DFT results

Calculations on hexagonal CuSeCN in P6_3mc, No. 186 with DFT (r2SCAN) (remark: without LO-TO splitting) yield a highest zone-center phonon frequency of 2191 cm-1.

With DFT (PBEsol), we obtain for rhombohedral CuS in R-3m, No. 166 a computed band gap of 0.00 eV.